r2SCAN+rVV10 run on C₈H₆N₂O (P2₁/c) finished: hull distance = 232 meV per atom, atomisation energy per atom = 5.27 eV per atom, D_calc = 1.53 g/cm^3